DFT results

Ni<sub>3</sub>Si (#221), P interstitial (P<sub>i</sub>), most stable site, P taken from P2 gas
functional: RPBE on rescaled r2SCAN geometries
remark: not checked against measurements; the small cell strains the interstitial, raising its energy
dissolution energy neglecting zero-point vibrations: 1.78 eV
solution energy with zero-point vibrational energy (ZPVE) evaluated at the r2SCAN level: 1.84 eV

non-crystalline SnO<sub>2</sub>, one Ne atom, at one cell's lowest site, centred 2.35 Å from the nearest atom of the undisturbed glass, closest contact Ne to O 2.45 Å
functional: PBE0-D3(BJ) on r2SCAN+rVV10 geometries
remark: not checked against measurements; a learned potential made the glass
dissolution energy (referenced to the free gas, negative if favorable): 0.69 eV